{"formula": "LaIrGe₃", "sg": "I4mm", "case": "hole transport", "xc": "HSE06 + spin-orbit coupling", "maximum PF/τ at room temperature [×10¹⁰ W/(m K² s)]": 0.084, "maximum PF/τ at 600 K [×10¹⁰ W/(m K² s)]": 0.20, "maximum PF/τ at 900 K [×10¹⁰ W/(m K² s)]": 0.27}
{"formula": "BaAg₄Te₃", "sg": "P4/mmm", "xc": "r2SCAN+rVV10", "Ag-projected ⟨ω_ph⟩ [cm⁻¹]": 66, "Ba-projected ⟨ω_ph⟩ [cm⁻¹]": 65, "Te-projected ⟨ω_ph⟩ [cm⁻¹]": 93}
{"formula": "Ni19Ge12", "sg": "C2", "xc": "DFT-r2SCAN", "u_rms(Ni) along a at 298 K [Å]": 0.089, "rms vibrational amplitude of Ni in the b direction at 298 K [Å]": 0.087, "root mean square atomic displacement (Ni, ∥ c, 298 K) [Å]": 0.081, "u_rms(Ge) along a at 298 K [Å]": 0.085, "rms vibrational amplitude of Ge in the b direction at 298 K [Å]": 0.080, "root mean square atomic displacement (Ge, ∥ c, 298 K) [Å]": 0.084}
{"formula": "Na2Cu(OH)4", "sg": "Pna21", "xc": "DFT-r2SCAN", "Na-projected ⟨ω_ph⟩ [cm⁻¹]": 196, "Cu-projected ⟨ω_ph⟩ [cm⁻¹]": 201, "O-projected ⟨ω_ph⟩ [cm⁻¹]": 365, "H-projected ⟨ω_ph⟩ [cm⁻¹]": 1666}
{"formula": "BaSn₂S₅", "sg": "Pccn", "xc": "r2SCAN+rVV10 and r2SCAN", "Froehlich coupling parameter of the electron polaron": 1.06, "electron polaron binding energy [meV]": 32, "m*_pol (electron) [mₑ]": 0.45, "⟨ħω_LO⟩ [meV]": 30}
{"formula": "Sr2ZnAsN", "sg": "P21/m", "xc": "HSE06 + spin-orbit coupling", "900 K intrinsic carrier concentration [cm^-3]": 1.2e+16}
{"formula": "CsAu(NH₃)", "sg": "C2/c", "case": "hole transport", "xc": "HSE06 + spin-orbit coupling", "thermoelectric power (TEP) at 900 K with doping of 1e+18 per cubic centimetre [uV/K]": 558, "thermoelectric power (TEP) at 900 K with doping of 1e+19 per cubic centimetre [uV/K]": 408, "thermoelectric power (TEP) at 900 K with doping of 1e+20 per cubic centimetre [uV/K]": 213, "thermoelectric power (TEP) at 900 K with doping of 1e+21 per cubic centimetre [uV/K]": 60}
{"formula": "AuS", "sg": "C2/m", "case": "T = 600 K", "xc": "r2SCAN+rVV10", "50% quantile of the κ_L-weighted phonon frequency distribution [cm⁻¹]": 52, "90% quantile of the κ_L-weighted phonon frequency distribution [cm⁻¹]": 128}